We ran DFT-HSE06 on Al1 Ga3 O10 Ti2 [Cm] (remark: doubtful: it includes the strain energy of another functional's geometry) and found that its mixing energy relative to Al2TiO5 and Ga2TiO5 in the Cmcm structure is 3.875 meV/atom.
We ran r²SCAN-L on Al3 Ga1 O10 Ti2 [Cm] (remark: doubtful: it includes the strain energy of another functional's geometry) and found that its mixing energy relative to Al2TiO5 and Ga2TiO5 in the Cmcm structure is 4.850 meV/atom.